Simulation summary

r²SCAN-D4//ωB97X-D3(BJ) run on the gas-phase dissociative ionization e⁻ + BH(AsH3) → B(AsH3) + H⁺ + 2 e⁻ (remark: not checked against measurements; a ground state's spin is unsure; a species has a lower, rearranged form; the neutral has a lower form) finished: thermodynamic threshold energy at 0 K = 17.46 eV